Calculated properties

Within SCAN, orthorhombic NiGe (Pnma) (+3.38% shear, axes [001] and [010]) (remark: doubtful: the k-mesh, or the interpolation on it, may be too coarse) is found to have a density of states within about 0.2 eV of the Fermi energy of 0.298 states/eV per atom.